Simulation summary

| compound | system | theory | remark | core-hole screening contribution to the Al 2p3/2 BE shift relative to the substrate signal [eV] |
|---|---|---|---|---|
| AlN (0001) face with adsorbed fluorine (F/top-layer Al atomic ratio = 0.75) | surface Al atom (bonded to 3 N and F; 1.8 Å below the adsorbate-free surface's top heavy atom; one of 2 alike) beside intact adsorbed PH3, adsorbate coverage of 1.00 per nm² | r²SCAN ΔSCF on r²SCAN+rVV10 geometries | its lab check passed, but had no case like this; the slab has an unscreened polarization field; a bond of the surface opens | 0.28 |